Simulation summary

Calculations on ordered ZrMoSi0.25Ge0.75 (Pm) with MACE-MPA-0 (machine-learned potential) yield a volume of 17 Å³ per atom.
Calculations on MnFe3Ni8 (Fmmm) with r2SCAN yield a volume of 11 Å³ per atom.
Calculations on NbVO5 (Pmn2_1) with r²SCAN+rVV10 yield a volume of 13 Å³ per atom.
With MACE-MPA-0 (machine-learned potential), we obtain for MgNiSn2 (Cmmm) a volume of 22 Å³ per atom.
With PET-OMAD-S (machine-learned potential), we obtain for SrZn2GeSi (I4mm) a volume of 19 Å³ per atom.
Calculations on V4ZnGeC2 (P-6m2) with r²SCAN+rVV10 yield a volume of 12 Å³ per atom.
With HSE06, we obtain for Cs2IBr3 (Cm) a volume of 52 Å³ per atom.
With MACE-MPA-0 (machine-learned potential), we obtain for Al9Ni4Pt2 (R3) a volume of 15 Å³ per atom.